## 4H-SiC, silicon–silicon complex (Si_C–Si_C), 4H polytype, charge 0, Cs symmetry, local vibrational mode: the 4th highest of 5, in a phonon gap
DFT (r2SCAN) results
angle of the motion from the c axis (for the defect's Si): 28 degrees

## wurtzite GaN (space group P63mc, #186), silicon–vacancy complex (Si_Ga–V_Ga), charge 0, C1 symmetry, local vibrational mode: the 6th highest of 7, in a phonon gap
DFT (r2SCAN) results
remark: the ground state's spin is unsure
angle of the motion from the c axis (for the defect's Si): 69 degrees